r2SCAN meta-GGA predicts that an O vacancy in the interfacial region of orthorhombic Hf$_{0.5}$Zr$_{0.5}$O$_{2}$(100) on amorphous SiO$_{2}$ (0.3 Å into the orthorhombic Hf0.5Zr0.5O2 from interface 2, at a site bonded to 1 Hf + 1 Si + 1 Zr, Fermi level at the VBM of orthorhombic Hf0.5Zr0.5O2, against O2 molecules) (remark: one site in one model; not checked against measurements) has a formation energy (q = 0) of 5.83 eV.

rev-vdW-DF2 predicts that Pt(111) with adsorbed CH$_{3}$C (remark: this method missed its lab check) has a ΔE$_{form}$ (ref. CH$_{4}$(g) and H$_{2}$(g)) of 0.78 eV.

optB88-vdW//rev-vdW-DF2 gives a single Ir atom adsorbed on Ir(211) with 5.5 preadsorbed F atoms per nm² (1.09 nm² cell) (remark: the same calculation in rev-vdW-DF2 missed its lab check on clean surfaces; an adsorbed state may be short-lived) an E$_{form}$ relative to bulk Ir of 0.91 eV and an adsorption energy relative to that on the clean surface (positive = destabilized) of 0.42 eV.

optB88-vdW//rev-vdW-DF2 predicts that CH2C(CH2)NCH adsorbed on Si-terminated CoSi2(111) (remark: the same calculation in rev-vdW-DF2 missed its lab check) has an E$_{f}$ [CH$_{4}$(g)/NH$_{3}$(g)/H$_{2}$(g) reference] of 4.65 eV.